First-principles data

Crystal & System & Method & Remark & ⁷¹Ga quadrupolar coupling constant C_Q [MHz] & EFG asymmetry parameter η \\
\hline
low-density a-InGaZnO$_4$ model with ρ = 5.53 g·cm⁻³ & Ga atom (bonded to 4 O; 3.86 Å from the defect) at an O vacancy holding one H (charge +1; as H on metal; the missing O was bonded to 2 In, 1 Ga and 1 Zn; nearest metals Ga at 1.7 Å, Zn at 2.0 Å, In at 2.6 Å, In at 2.9 Å and Ga at 3.2 Å) & DFT-r2SCAN & such values missed their lab check; a learned potential made the glass & -7.3 & 0.54 \\